DFT results

r²SCAN+D3(BJ)-ATM gives trigonal InAl2P2Sb (P3m1) a calculated electronic band gap of 1.0 eV. PW91 predicts that tetragonal NaTaSO2 (P4/mmm) (ε_biax = -1% in the (110) plane) has a calculated electronic band gap of 1.3 eV. r2SCAN meta-GGA gives TiIn (Pm-3m) a calculated electronic band gap of 0.0 eV. r2SCAN meta-GGA gives cubic TaPd3 (Pm-3m) (with the lattice vectors of TaRh3) a calculated electronic band gap of 0.0 eV.